Calculated properties

Within r2SCAN ΔSCF on r2SCAN+rVV10 geometries, a Ru atom (in a molecule with no bond to the surface; bonded to 10 C) of intact adsorbed Ru(EtCp)2 on hydroxylated monoclinic HfO2(-111), with 2.3 terminal OH and 2.3 bridging OH per nm² (coverage 0.76 per nm²) (remark: not checked against measurements; less sure for a transition metal in a compound) is found to have a core-level Ru 3d5/2 binding-energy shift (relative to Ru bonded to 10 C in gaseous Ru(EtCp)2) of -0.28 eV, an initial-state part of the Ru 3d5/2 shift (relative to Ru bonded to 10 C in gaseous Ru(EtCp)2) of 0.57 eV and a final-state (screening) part of the Ru 3d5/2 shift (relative to Ru bonded to 10 C in gaseous Ru(EtCp)2) of -0.85 eV.
A Ru atom (in C6H8Ru; bonded to 4 C, and to O and 3 Ru of the surface) of reacted (benzene)(1,3-cyclohexadiene)ruthenium (split into C6H8Ru (on O and Ru) and C6H6 (with no bond to the surface)) on 0.25 ML O(hcp)/Ru(0001)-(2×2) (surface coverage 0.99 nm⁻²) was studied in r2SCAN ΔSCF on r2SCAN+rVV10 geometries (remark: not checked against measurements; other products may be lower; less sure for a transition metal in a compound), where its core-level Ru 3d5/2 binding-energy shift (relative to Ru bonded to 10 C in gaseous Ru(C6H6)(chd), after adding the adsorbate-free surface's work function) equals -0.50 eV, its initial-state part of the Ru 3d5/2 shift (relative to Ru bonded to 10 C in gaseous Ru(C6H6)(chd), after adding the adsorbate-free surface's work function) equals 2.06 eV and its final-state (screening) part of the Ru 3d5/2 shift (relative to Ru bonded to 10 C in gaseous Ru(C6H6)(chd), after adding the adsorbate-free surface's work function) equals -2.56 eV.
Within PBEsol ΔSCF on r2SCAN+rVV10 geometries, a Ru atom (bonded to 5 O, and to 2 Mo of the surface) of intact adsorbed Ru(acac)3 on bare Mo(110) (coverage 0.65 per nm²) (remark: not checked against measurements; partly dissociated, with a bond stretched by over 18%; at best metastable, as a reacted form is lower; less sure for a transition metal in a compound) is found to have a core-level Ru 3d5/2 binding-energy shift (relative to Ru bonded to 10 C in gaseous RuCp2, after adding the adsorbate-free surface's work function) of -0.75 eV.